First-principles data

At the DFT (PBEsol) level, Ag_3 cluster on the clean RuAl(110) surface (minimum-energy surface-parallel geometry) shows a smallest Ag-Ag separation within the cluster of 2.84 Å, a shortest adsorbate–Al(surface) distance of 2.59 Å, a total Bader charge of the cluster of -0.55 e, a net Hirshfeld spin moment of the cluster of 0.0 μB and an adhesion energy of the cluster to the support, without cluster relaxation energy (positive = attractive) of 6.10 eV.